formula  symmetry  case  theory  result
TiSCl  Pmmn  -  r2SCAN+rVV10, from the optical spectrum  intraband plasma frequency 1.76 eV
CsW2(NO2)F14  #2  (1-10) facet  r2SCAN+rVV10  surface energy per unit area 0.23 J/m^2
BaGe2As2  #105  temperature: 900, bands: hse06, carriers: holes, doping: 19  strained cells' levels (r2SCAN, without spin-orbit coupling)  hole deformation potential 0.5 eV
BaLaGa3O7  #35  -  DFT (r2SCAN)  D_calc 5.49 g/cm^3; energy above the lowest-energy combination of other phases -7 meV per atom; cohesive energy per atom 5.54 eV atom⁻¹